Computed values

a TiNbMo(11-20) slab (P3m1, no. 156) (film 6.7 angstroms in thickness) was studied in DFT (r2SCAN), where its surface energy σ equals 2.42 J/m².